| Compound | Space group | System | Functional | Remark | Result |
|---|---|---|---|---|---|
| SnO2 (P42/mnm) with Br on 1.04% of the O sites (5.7×10²⁰ cm⁻³) | - | periodic array of neutral dopants, at the undoped r2SCAN lattice, site symmetry mm2 | DFT-r2SCAN | the same calculation in HSE06 missed its lab check; another form is close in energy, and other methods may prefer it | relative shift in the optical (conductivity) effective mass caused by the spin–orbit interaction (undoped host, rigid-band model, matched electron concentration) 0.0 % |
| Sc2O3 (amorphous) | - | one Kr atom, at one cell's bottleneck, in a ring of 5 Sc and 5 O atoms, centred 1.16 Å from the nearest atom of the undisturbed glass, closest contact Kr to O 2.52 Å | r²SCAN on r²SCAN+rVV10 geometries | not checked against measurements; a learned potential made the glass; bonds of the glass change; a lower path may be missing | permeation activation energy E_P (maximum along the most favorable pathway through the glass, measured from the free gas) 5.58 eV; E_TS − E_min for diffusion (TS: highest point of the easiest path through the glass, min: lowest-energy site) 3.96 eV |
| monolayer SnSSe on monolayer SnSe2, Se-Sn-S from the bottom, in the stacking halfway between AbC AcB and AbC BaC | - | sites lettered from the bottom, anions in capitals, strained to a common lattice | r²SCAN+rVV10 | not checked against measurements | stacking energy with respect to AbC AcB 20.24 meV per unit cell; interlayer separation measured between the facing planes of atoms 3.279 Å; potential step (top vacuum minus bottom vacuum) -298.9 mV |
| α-Al2O3 | - | fluorine–chlorine defect pair (F_O–Cl_O), charge -2, atom: Cl with 4 Al at 2.19 to 2.48 Å, 1 F at 2.34 Å and 5 O at 2.69 to 2.71 Å, part of the defect | HSE06 ΔSCF on r²SCAN geometries | such values missed their lab check, which had only other elements | Cl 2p core-level binding energy shift relative to substitutional Cl on the O site in charge state +1 -2.19 eV |
| alpha-Ga2O3 | - | oxygen-site arsenic, charge +5, As relaxed off the site, like an interstitial beside a vacancy | DFT-HSE06 | rough, as a distortion around the defect is nearly unstable | As–O stretching force constant for the nearest O among the neighbors of As and of its initial site 24.0 eV/Å²; As–O stretching force constant for the 2nd nearest O atom among the neighbors of As and of its initial site 18.8 eV/Å²; stretching constant k(As–O) for the 3rd nearest O among atoms neighboring As or its starting site 1.1 eV/Å²; As–Ga stretching force constant for the nearest Ga among the neighbors of As and of its initial site 5.3 eV/Å²; As–Ga stretching force constant for the 2nd nearest Ga atom among the neighbors of As and of its initial site 2.6 eV/Å²; stretching constant k(As–Ga) for the 3rd nearest Ga among atoms neighboring As or its starting site 2.4 eV/Å² |
| RhAl | Pm-3m | Ru migration by the vacancy mechanism, starting from Ru on Al's site and a vacancy of Al, whose lowest pair has Ru moved to Rh's site | DFT-r2SCAN | not checked against measurements; an upper bound; activation energies built on it missed their lab check | 3D migration barrier 2.26 eV; highest saddle-point energy for solute jumps, relative to the most stable solute–vacancy pair 2.18 eV |
| GaN | - | fluorine–zinc defect pair (F_i–Zn_Ga), charge -1, spin 1/2, about Cs symmetry, nucleus: F with 1 Zn at 1.96 Å, 1 N at 2.19 Å and 2 Ga at 2.20 Å, part of the defect, 2.19 Å from the atom with the most spin | r²SCAN on HSE06 geometries | - | net spin within the atom's Voronoi cell 0.073 electrons |
| PCH3 adsorbed on Al/Cu-terminated θ-CuAl2(101) | - | - | optB88-vdW//rev-vdW-DF2 | the same calculation in rev-vdW-DF2 missed its lab check | formation energy referenced to gas-phase CH4, PH3 and H2 -0.39 eV |
| bare Si0.5Ge0.5(100), with buckled dimers (p(2×2)) | - | C atom (bonded to 2 F and C, and to Si of the surface) of intact adsorbed hexafluorobutadiene, coverage 0.82 per nm² | HSE06 ΔSCF on r²SCAN+rVV10 geometries | its lab check passed, but had no case like this; one random arrangement of the alloy | E_B(C 1s) (adsorbate-free surface E_vac = 0, calibrated to one experimental line) 293.66 eV |
| amorphous Si44O66 (SiOₓ, x = 1.5) | - | reaction Si-O + HCl → Si-Cl + H-O of one molecule with one Si-O bond, at one 1.63 Å bond picked for a low product, with the attacked Si bonded to 4 O, and the leaving O to 2 Si at an angle of 153° to the bond, at the transition state | r²SCAN+rVV10 | the glass is a bond-switching model | Bader atomic charge Q of the attacked silicon centre 3.20 e; net Bader charge on the departing O -1.53 e; Bader charge q of the Cl from the incoming molecule -0.68 e; transferred-H Bader charge 0.63 e |
| wurtzite GaN with Cr on 25% of the cation sites | - | stress-free, one quasi-random Ga36Cr12N48 cell, lowest unconstrained path found for polarization reversal in 48 formula units | HSE06 on r²SCAN+rVV10 geometries | a structure has almost no gap, so the k-mesh may be too coarse; an electronic state is unsure | calculated bandgap (at the transition state) 0.8 eV |
| La,Nb-codoped polar orthorhombic ZrO2 (Pca2₁) with 6.25% La and 6.25% Nb on the cation sites | - | (001) film at +2% biaxial strain, one quasi-random Zr28La2Nb2O64 cell, uniform polarization reversal with the polar and spacer layers swapping roles | HSE06 on r²SCAN+rVV10 geometries | - | calculated bandgap (at the transition state) 4.9 eV |
| Pt substituted at the Ta position in non-crystalline Ta50C25N25 | - | mean over sites | PBEsol on r²SCAN geometries | not checked against measurements; a learned potential made the glass; some hops differ from the host atom's; sites were chosen for an easy hop of the host's atom | binding energy with an adjacent tantalum vacancy, positive when binding is favorable -0.45 eV |
| IrAl3 | P6_3/mmc, hexagonal | freestanding NW (wire axis ∥ [10-10], D = 0.56 nm), 12 atoms per repeat, as Al9Ir3, 300 K, current along the wire | PBEsol + non-self-consistent spin-orbit coupling on rescaled r²SCAN geometries | not checked against measurements; partly reconstructed from the ideal cut; gapped, so only thermal carriers conduct and the value is very unsure | conductance in the ballistic limit 0.387 G₀; ballistic electrical conductance divided by cross-section area 0.121 ×10¹⁵ S/m²; ballistic conductance per area normalized to the bulk value 0.464; (σ/τ)/(σ/τ)_bulk at equal constant τ 0.0964 |
| W | Im-3m, cubic | Al_W + O_i defect complex, 108-site supercell, 3.64 Å apart, sharing 1 host neighbour, O beside 4 W | RPBE on rescaled r²SCAN geometries | not checked against measurements; the interaction reaches far, so further shells and periodic images may matter | binding energy (positive for attraction) 0.033 eV |
| H-adsorbed β-Si3N4(10-10) (3.0 atoms/nm² added to the pristine surface) | - | 1.32 nm² cell | RPBE//r²SCAN+rVV10 | a rebuilt layer, which a real surface needn't reach | E_vac(modified) − E_vac(unmodified), each relative to the potential deep in the slab -0.70 eV |